r²SCAN, from the Fermi surface predicts that SnNb3S6 (space group P6322) has a mean plasma frequency of 2.25 eV.
r²SCAN, from the Fermi surface predicts that Th3SiAs2 (space group P4/nmm) has a mean plasma frequency of 3.76 eV.
r²SCAN, from the Fermi surface predicts that YRhPtSi (space group Cmcm) has a mean plasma frequency of 3.76 eV.
r²SCAN, from the Fermi surface predicts that LiNi2O4 (space group Fd-3m) has a mean plasma frequency of 1.97 eV.
r²SCAN, from the Fermi surface predicts that YPtGe (space group Pnma) has a mean plasma frequency of 3.99 eV.